1. a-InGaZnO4 obtained at a quenching rate of 270 K ps⁻¹, Zn atom (bonded to 4 O at 1.92 to 2.19 Å), quenched sample no. 3, free of defects: r2SCAN with semicore states (remark: such values missed their lab check; a learned potential made the glass) ⁶⁷Zn C_Q 29.4 MHz